DFT results

crystal; symmetry; method; result
LaCeF6; Amm2; r2SCAN+U; electron effective mass along b 26 m_e
Ba20Ga5Ir7O44; Pm; r2SCAN meta-GGA; electron effective mass along b 42 m_e
Al2BiAs; I-42d; r2SCAN+rVV10; "in-plane (ab) electron effective mass 0.20 m_e; electron effective mass me* along the c direction 0.30 m_e"
Zn₃PuAs₃; R-3; r2SCAN meta-GGA; "in-plane (ab) electron effective mass 14 m_e; electron effective mass me* along the c direction 11 m_e"